Computed values

Q: What does r2SCAN give for a Zn atom (bonded to 5 O; 2.46 Å from the defect) at interstitial H (charge -1; as a hydroxyl; nearest metals Zn at 2.3 Å, Zn at 2.4 Å, Zn at 2.5 Å, Zn at 2.5 Å and Zn at 2.5 Å) in amorphous In-Zn oxide (In:Zn = 1:3) (remark: not checked against measurements; a learned potential made the glass; it may ionize in a larger cell; metals trap two of the electrons, and in HSE06 such forms are almost never as stable as charge +1; without the cell's charged background, about 0.2 eV higher per unit of positive charge; with the core hole its sign may differ)?
A: The initial-state Zn 1s binding energy relative to the average for zinc in the defect-free film is -0.03 eV and the initial-state ΔBE(Zn 1s) vs. the same atom without the defect is 0.11 eV.

Task: estimate the r2SCAN result for a Zn atom (bonded to 4 O; 2.73 Å from the defect) at an O vacancy (charge +2; the missing O was bonded to 2 In and 1 Zn; nearest metals Zn at 2.2 Å, In at 2.3 Å, In at 2.4 Å, Zn at 2.7 Å and In at 3.0 Å) in a-InGaZnO (In:Ga:Zn = 3:1:2) (remark: not checked against measurements; a learned potential made the glass; includes a lasting rearrangement of the glass; without the cell's charged background, about 0.2 eV higher per unit of positive charge; with the core hole its sign may differ).
Answer: initial-state Zn 1s binding energy relative to the average for zinc in the defect-free film -0.15 eV and initial-state ΔBE(Zn 1s) vs. the same atom without the defect 0.22 eV